First-principles data

* Li2ZnGeO4(010) (space group Pmn21), t_film = 11.0 Å: HSE06 ionization potential 7.29 eV
* CsMnInCl6(11-20) (space group P312), t_film = 9.8 Å: optB88-vdW ionization potential 5.81 eV